insertion reaction GeCl4 + SiHCl → GeCl3SiHCl2 in the gas phase / r²SCAN-D4//ωB97X-D3(BJ) / ΔrH(298 K) -255.4 kJ mol⁻¹